Calculated properties

Q: What does PBE0-D3(BJ)//ωB97X-D3(BJ) give for the gas-phase reaction Pt(CH2CHCH2)2 + SiH3N(CH3)2 → Pt(CH2CHCH2)(N(CH3)2) + SiH3CH2CHCH2 (remark: not checked against measurements)?
A: The ΔH_rxn at 298 K is 90.3 kJ mol⁻¹.

Task: estimate the ωB97M-V//ωB97X-D3(BJ) result for the gas-phase oxidative addition Ru(chd)(CO)2 + HBr → RuH(chd)Br(CO)2 (chd: 1,3-cyclohexadiene) (remark: this method missed its lab check on transition metals' reaction enthalpies; the path may end in a higher isomer of the product).
Answer: ΔH_rxn at 298 K -132.4 kJ mol⁻¹, ΔrG(100 °C, 1 bar) -72.7 kJ mol⁻¹, ΔrG(200 °C, 1 bar) -56.4 kJ mol⁻¹, ΔrG(300 °C, 1 bar) -40.2 kJ mol⁻¹ and ΔrG(400 °C, 1 bar) -24.0 kJ mol⁻¹

Q: What does PBE0-D3(BJ)//ωB97X-D3(BJ) give for ligand exchange between Ti(CH3)Cl3 and SiH3N(CH3)2 to give Ti(N(CH3)2)Cl3 and SiH3CH3 in the gas phase (remark: not checked against measurements)?
A: The ΔH_rxn at 298 K is -81.3 kJ mol⁻¹.

Task: estimate the CCSD(T)//ωB97X-D3(BJ) result for the gas-phase reaction HfH2Cl2 + H2 → HfH3Cl + HCl (remark: the same calculation in ωB97M-V missed its lab check on transition metals' reaction enthalpies).
Answer: ΔH_rxn at 298 K 210.3 kJ mol⁻¹

Q: What does ωB97M-V//ωB97X-D3(BJ) give for the gas-phase reaction In(OH)2F + H2O → In(OH)3 + HF?
A: The ΔH_rxn at 298 K is 30.9 kJ mol⁻¹, the ΔrG(100 °C, 1 bar) is 35.2 kJ mol⁻¹, the ΔrG(200 °C, 1 bar) is 36.1 kJ mol⁻¹, the ΔrG(300 °C, 1 bar) is 36.9 kJ mol⁻¹ and the ΔrG(400 °C, 1 bar) is 37.6 kJ mol⁻¹.

Q: What does ωB97M-V//ωB97X-D3(BJ) give for the gas-phase silylation reaction V(N(CH3)2)4 + SiH4 → V(N(CH3)2)3(SiH3) + HN(CH3)2 (remark: not checked against measurements)?
A: The ΔH_rxn at 298 K is 80.3 kJ mol⁻¹, the ΔrG(100 °C, 1 bar) is 59.6 kJ mol⁻¹, the ΔrG(200 °C, 1 bar) is 54.0 kJ mol⁻¹, the ΔrG(300 °C, 1 bar) is 48.5 kJ mol⁻¹ and the ΔrG(400 °C, 1 bar) is 43.1 kJ mol⁻¹.

Task: estimate the r2SCAN-D4//ωB97X-D3(BJ) result for the gas-phase reaction RhCl(CO)2 + CH3SH → Rh(CH3S)(CO)2 + HCl (remark: the same calculation in ωB97M-V missed its lab check on transition metals' reaction enthalpies).
Answer: ΔH_rxn at 298 K 1.9 kJ mol⁻¹

Task: estimate the PW6B95-D3(BJ)//ωB97X-D3(BJ) result for the gas-phase reaction RhF6 + CH3CH2OH → Rh(CH3CH2O)F5 + HF (remark: the same calculation in ωB97M-V missed its lab check on transition metals' reaction enthalpies; spin-contaminated; a ground state's spin is unsure; a species has a lower, rearranged form).
Answer: ΔH_rxn at 298 K -136.3 kJ mol⁻¹